Fe2Pt3Ni3 intermetallic (Pmm2), +0.8% biaxial strain in the (001) plane | EAM (force field) | average volume per atom: 12 Å3/atom
titanium tungsten nickel silicide Ti2WNiSi4 (Pm), +2.4% biaxial strain in the (001) plane | DFT (PBEsol) | average volume per atom: 14 Å3/atom
WAsF (P-6m2) | rev-vdW-DF2 | average volume per atom: 16 Å3/atom
scandium bismuth aluminum oxide Sc2BiAlO6 (R3) | DFT (r2SCAN) | average volume per atom: 12 Å3/atom
lead tin selenide Pb4SnSe5 (I4/mmm) | revTPSS | average volume per atom: 29 Å3/atom
manganese vanadium bismuth antimonide MnVBiSb (P3m1), at 2 GPa | PET-OMat-S (machine-learned potential) | average volume per atom: 21 Å3/atom
Al2SeS (P3m1) | PET-MAD-S 1.6+D3(BJ) (machine-learned potential) | average volume per atom: 23 Å3/atom
TiSi3O8 (P-4m2), Pmm2 order | rigid-ion Morse (force field) | average volume per atom: 18 Å3/atom